compound & space group & theory & remark & result \\
\hline
CuAlAsCl & R3m & PBE+D3(BJ) & - & heat of formation -0.28 eV atom⁻¹ \\
tetragonal Cu2Cr2C & No. 123 & PET-OMat-S (machine-learned potential) & not the ground state & lowest optical phonon frequency at Γ (imaginary shown as negative) 49.60 1/cm \\